1. step H2* + I* → HI* + H* on the (321) facet of Mo: r2SCAN+rVV10//rev-vdW-DF2 (remark: not checked against measurements) surface reaction energy ΔE, each adsorbate in its own cell 1.52 eV